DFT results

* dissociation of adsorbed Ru(dmbd)(CO)3 into adsorbed Ru(CH3C(CH)C(CH2)CH3)(CO)3 and adsorbed H on Ru(0001) carrying 7.5 preadsorbed CO per nm², 1.59 nm² cell, dmbd: 2,3-dimethylbutadiene: harmonic transition-state theory on optB88-vdW//rev-vdW-DF2 (remark: the same calculation in rev-vdW-DF2 missed its lab check on clean surfaces' barriers; the barrier may be too high, as the path starts above the reactants' lowest state; only an estimate, as no saddle converged; may be too fast, as any rise to the separated fragments isn't counted) log10 of the forward rate constant in s⁻¹ at 200 °C 3.2, log10 of the forward rate constant in s⁻¹ at 300 °C 5.0, log10 of the forward rate constant in s⁻¹ at 400 °C 6.3, log10 of the reactive sticking probability at 300 °C, assuming no blocking by the layer 0.0
* the reaction O2* → 2 O* on Rh(211) precovered with 1.7 (MeCp) per nm², 1.78 nm² cell: harmonic transition-state theory on RPBE//rev-vdW-DF2 (remark: the layer rearranges into a lower form than its reference; it may split as it lands; the layer has a lower arrangement that the search missed; counts from the reactant's rearranged layer; the top may be too high, as its layer is in a higher form than the reactant's) log10 of the forward rate constant in s⁻¹ at 200 °C 10.4, log10 of the forward rate constant in s⁻¹ at 300 °C 10.9, log10 of the forward rate constant in s⁻¹ at 400 °C 11.2